First-principles data

rev-vdW-DF2 run on MoOBr2 adsorbed on Si-terminated Mo3Si(110) precovered with 11.8 O per nm², 1.35 nm² cell (remark: the surface itself rearranges; the layer rearranges into a higher form than its reference, and a lower one may exist; the layer has a lower arrangement that the search missed) finished: intra-adsorbate Mo–O bond length = 1.89 Å